Computed values

PBE0-D3(BJ)/SMD//B3LYP-D4 run on Si(OH)F-Si bond cleavage on model Si(100) (edge of a Si10 cage, H caps, etchant: HF2⁻, solvent: water), with 3 extra explicit water molecules and 1 M etchant, via an associative route (remark: this method missed its lab check) finished: ΔG(separated reactants → product complex) at 25 °C = -71.6 kJ/mol
PBE0-D3(BJ)/SMD//B3LYP-D4 run on the aqueous cleavage of the Si-Ge bond of Si(GeH3)(OH)2-GeH3 (a cluster model of SiGe) by HF2⁻, 3 further explicit waters, etchant at 1 mol/L, associative path (remark: this method missed its lab check) finished: ΔG(separated reactants → product complex) at 25 °C = -76.1 kJ/mol
r2SCAN-D4/SMD//B3LYP-D4 run on F⁻ attack on a Ge(SiH3)(OH)2-SiH3 cluster representing SiGe with Ge–Si bond rupture in aqueous medium, with 3 extra explicit water molecules and 1 M etchant, via an associative route (remark: this method missed its lab check) finished: ΔG(separated reactants → product complex) at 25 °C = 4.5 kJ/mol
ωB97M-V/C-PCM//B3LYP-D4 run on Ta-O bond breaking by H3PO4(aq) in Ta2O5 modeled as a TaO(OH)2-OTaO(OH)2 cluster, 3 added explicit waters, c(etchant) = 1 mol/L, via initial addition of the new group to the metal (remark: this method missed its lab check; includes the metal's uptake of water; the metal may hold too few waters; forms with a further bridge, which can be much lower, were left out) finished: ΔG(separated reactants → product complex) at 25 °C = -97.6 kJ/mol
ωB97M-V/SMD//B3LYP-D4 run on cleavage of the Ge–O bond by HCl in water for the Ge(OH)3-OSi(OH)3 cluster model of oxidized SiGe, 3 more waters included explicitly, 1 mol dm⁻³ etchant with its components already associated, proceeds associatively (remark: this method missed its lab check) finished: ΔG(separated reactants → product complex) at 25 °C = 11.8 kJ/mol
ωB97M-V/C-PCM//B3LYP-D4 run on reaction of the OH⁻ anion with Ge(OH)3–SnH3 (model compound for GeSn) that cleaves the Ge–Sn linkage in water, with 3 extra explicit water molecules and 1 M etchant, via an associative route (remark: this method missed its lab check) finished: ΔG(separated reactants → product complex) at 25 °C = 10.5 kJ/mol
ωB97M-V/SMD//B3LYP-D4 run on Si(NH2)(OH)2-NH2 + H3PO4 reaction in water (Si–N bond breaking, silicon nitride cluster model), with 3 extra explicit water molecules and 1 M etchant, via an associative route (remark: this method missed its lab check) finished: ΔG(separated reactants → product complex) at 25 °C = -100.9 kJ/mol
r2SCAN-D4/SMD//B3LYP-D4 run on Ga-Sb bond breaking by HF(aq) in GaSb modeled as a GaCl2(H2O)-SbH2 cluster, 3 added explicit waters, c(etchant) = 1 mol/L, via initial addition of the new group to the metal (remark: this method missed its lab check; includes the metal's uptake of water; the metal may hold too few waters) finished: ΔG(separated reactants → product complex) at 25 °C = -8.3 kJ/mol
PBE0-D3(BJ)/SMD//B3LYP-D4 run on breaking of the silicon-silicon bond in Si(OH)3-SiH3 (a molecular model of silicon) by the F⁻ ion in water, with 4 extra explicit water molecules and 1 M etchant, via an associative route (remark: this method missed its lab check) finished: ΔG(separated reactants → product complex) at 25 °C = -79.1 kJ/mol
r2SCAN-D4/SMD//B3LYP-D4 run on TaO(OH)2-OTaO(OH)2 + NH2OH(aq) (Ta–O cleavage, attack via the etchant's O, Ta2O5 cluster model), 3 added explicit waters, c(etchant) = 1 mol/L, via initial addition of the new group to the metal (remark: this method missed its lab check; includes the metal's uptake of water; the metal may hold too few waters; forms with a further bridge, which can be much lower, were left out) finished: ΔG(separated reactants → product complex) at 25 °C = -37.0 kJ/mol
ωB97M-V/C-PCM//B3LYP-D4 run on Si-Ge bond breaking by HF(aq) in SiGe modeled as a SiF3-GeH3 cluster, with 3 extra explicit water molecules and 1 M etchant, via an associative route (remark: this method missed its lab check) finished: ΔG(separated reactants → product complex) at 25 °C = -69.5 kJ/mol
PBE0-D3(BJ)/SMD//B3LYP-D4 run on aqueous-phase Si–O bond scission in the SiO2 cluster model SiF3-OSiH3 by HF in the presence of acetic acid, 3 more waters included explicitly, 1 mol dm⁻³ etchant with its components already associated, proceeds associatively (remark: this method missed its lab check) finished: ΔG(separated reactants → product complex) at 25 °C = 5.0 kJ/mol
PBE0-D3(BJ)/SMD//B3LYP-D4 run on aqueous cleavage of the Hf-O bond of Hf(OH)3-OTi(OH)3 (a cluster model of doped or mixed HfO2) by HCl, 3 additional explicit water molecules, 1 M preassociated etchant, incoming ligand binds to the metal first (remark: this method missed its lab check; includes the metal's uptake of water; the metal may hold too few waters; forms with a further bridge, which can be much lower, were left out) finished: ΔG(separated reactants → product complex) at 25 °C = -27.1 kJ/mol
PBE0-D3(BJ)/SMD//B3LYP-D4 run on F⁻ attack on a Si(GeH3)F2-GeH3 cluster representing SiGe with Si–Ge bond rupture in aqueous medium, with 3 extra explicit water molecules and 1 M etchant, via an associative route (remark: this method missed its lab check) finished: ΔG(separated reactants → product complex) at 25 °C = -85.4 kJ/mol
r2SCAN-D4/SMD//B3LYP-D4 run on aqueous-phase scission of the silicon–oxygen bond in Si(OH)3-OSi(OH)3 (a molecular model for SiO2) by H2O2 (whose oxygen–oxygen bond stays intact), with 3 extra explicit water molecules and 1 M etchant, via an associative route (remark: this method missed its lab check) finished: ΔG(separated reactants → product complex) at 25 °C = 31.9 kJ/mol
DLPNO-CCSD(T)/CBS//B3LYP-D4 plus ωB97M-V/SMD solvation run on splitting of the silicon model compound Si(OH)2F-SiH3 at the Si-Si bond by the OH⁻ anion in water, with 3 extra explicit water molecules and 1 M etchant, via an associative route (remark: this method missed its lab check) finished: ΔG(separated reactants → product complex) at 25 °C = -133.6 kJ/mol
ωB97M-V/C-PCM//B3LYP-D4 run on aqueous cleavage of the Si-O bond of SiF3-OSO2OH (a cluster model of SiO2 in sulfuric acid) by water, microsolvated by 3 additional waters, in pure water, associative channel (remark: this method missed its lab check) finished: ΔG(separated reactants → product complex) at 25 °C = -47.9 kJ/mol
DLPNO-CCSD(T)/CBS//B3LYP-D4 plus ωB97M-V/SMD solvation run on splitting of the silicon model compound Si(OH)3-SiH2OH at the Si-Si bond by the OH⁻ anion in water, with 3 extra explicit water molecules and 1 M etchant, via an associative route (remark: this method missed its lab check) finished: ΔG(separated reactants → product complex) at 25 °C = -154.7 kJ/mol
LC-ωPBE-D3(BJ)/SMD//B3LYP-D4 run on reaction of Si(OSiH3)2(OH)–OSiH3 (model compound for SiO2) with H3PO4 and the H3O⁺ ion that cleaves the Si–O linkage in water, 3 more waters included explicitly, 1 mol dm⁻³ etchant with its components already associated, proceeds associatively (remark: this method missed its lab check) finished: ΔG(separated reactants → product complex) at 25 °C = 27.5 kJ/mol
r2SCAN-D4/SMD//B3LYP-D4 run on Ta-O bond breaking by HF(aq) in Ta2O5 modeled as a TaO(OH)2-OTaO(OH)2 cluster, 3 added explicit waters, c(etchant) = 1 mol/L, via initial addition of the new group to the metal (remark: this method missed its lab check; includes the metal's uptake of water; the metal may hold too few waters; forms with a further bridge, which can be much lower, were left out) finished: ΔG(separated reactants → product complex) at 25 °C = -84.3 kJ/mol
r2SCAN-D4/SMD//B3LYP-D4 run on aqueous cleavage of the B-O bond of B(OH)2-OSi(OH)3 (a cluster model of borosilicate glass) by water (helped by F⁻), with 3 extra explicit water molecules and 1 M etchant, via an associative route (remark: this method missed its lab check) finished: ΔG(separated reactants → product complex) at 25 °C = -8.2 kJ/mol
PBE0-D3(BJ)/SMD//B3LYP-D4 run on the aqueous cleavage of the Si-O bond of Si(OH)3-OHf(OH)3 (a cluster model of a silicate of Hf) by HF, 3 further explicit waters, etchant at 1 mol/L, associative path (remark: this method missed its lab check; includes the metal's uptake of water; the metal may hold too few waters; forms with a further bridge, which can be much lower, were left out) finished: ΔG(separated reactants → product complex) at 25 °C = -23.7 kJ/mol
LC-ωPBE-D3(BJ)/SMD//B3LYP-D4 run on cleavage of the Ge–O bond by HCl in water for the Ge(OH)3-OSiH3 cluster model of oxidized SiGe, 3 more waters included explicitly, 1 mol dm⁻³ etchant with its components already associated, proceeds associatively (remark: this method missed its lab check) finished: ΔG(separated reactants → product complex) at 25 °C = 16.5 kJ/mol
r2SCAN-D4/SMD//B3LYP-D4 run on aqueous cleavage of the Si-B bond of Si(OH)3-BH3⁻ (a cluster model of boron-doped silicon) by water, pure water, 3 explicit water molecules added, direct reaction, no adduct formed (remark: this method missed its lab check) finished: ΔG(separated reactants → product complex) at 25 °C = -99.2 kJ/mol
PBE0-D3(BJ)/SMD//B3LYP-D4 run on aqueous-phase Si–O bond scission in the SiO2 cluster model Si(OSiH3)(OH)2-OSiH3 by HF in the presence of HCl, 3 more waters included explicitly, 1 mol dm⁻³ etchant with its components already associated, proceeds associatively (remark: this method missed its lab check) finished: ΔG(separated reactants → product complex) at 25 °C = 7.5 kJ/mol
DLPNO-CCSD(T)/CBS//B3LYP-D4 plus ωB97M-V/SMD solvation run on aqueous cleavage of the Si-O bond of Si(OH)3-OCH3 (a cluster model of deposited SiO2) by HF, with 3 extra explicit water molecules and 1 M etchant, via an associative route (remark: this method missed its lab check) finished: ΔG(separated reactants → product complex) at 25 °C = -5.6 kJ/mol
LC-ωPBE-D3(BJ)/SMD//B3LYP-D4 run on aqueous-phase silicon–nitrogen bond scission by F⁻ in silicon oxynitride modeled as the Si(NHSiH3)(OSiH3)(OH)-NHSiH3 cluster, with 3 extra explicit water molecules and 1 M etchant, via an associative route (remark: this method missed its lab check) finished: ΔG(separated reactants → product complex) at 25 °C = 10.6 kJ/mol
DLPNO-CCSD(T)/CBS//B3LYP-D4 plus ωB97M-V/SMD solvation run on scission of the Si-N bond of Si(NH2)F2-NHSiH3 (a Si3N4 model cluster) by OH⁻ in aqueous solution, with 3 extra explicit water molecules and 1 M etchant, via an associative route (remark: this method missed its lab check) finished: ΔG(separated reactants → product complex) at 25 °C = -63.7 kJ/mol
DLPNO-CCSD(T)/CBS//B3LYP-D4 plus ωB97M-V/SMD solvation run on the aqueous cleavage of the Si-Si bond of SiH(SiH3)2-SiH3 (a cluster model of silicon) by OH⁻, 3 further explicit waters, etchant at 1 mol/L, associative path (remark: this method missed its lab check) finished: ΔG(separated reactants → product complex) at 25 °C = -57.6 kJ/mol
ωB97M-V/C-PCM//B3LYP-D4 run on hydrolytic Si–O cleavage facilitated by aqueous H2PO4⁻ in a Si(OH)3-OSiH3 cluster representing SiO2, with 3 extra explicit water molecules and 1 M etchant, via an associative route (remark: this method missed its lab check) finished: ΔG(separated reactants → product complex) at 25 °C = 25.0 kJ/mol
DLPNO-CCSD(T)/CBS//B3LYP-D4 plus ωB97M-V/SMD solvation run on the aqueous cleavage of the In-P bond of In(OH)2(H2O)-PH2 (a cluster model of InP) by HCl, 3 further explicit waters, etchant at 1 mol/L, its parts already together, a path on which the metal first binds the new group (remark: this method missed its lab check; includes the metal's uptake of water; the metal may hold too few waters) finished: ΔG(separated reactants → product complex) at 25 °C = -48.3 kJ/mol
PBE0-D3(BJ)/SMD//B3LYP-D4 run on the aqueous cleavage of the Si-O bond of SiF3-OPO(OH)2 (a cluster model of phosphosilicate glass) by water (helped by H3PO4), 3 further explicit waters, etchant at 1 mol/L, associative path (remark: this method missed its lab check) finished: ΔG(separated reactants → product complex) at 25 °C = -31.8 kJ/mol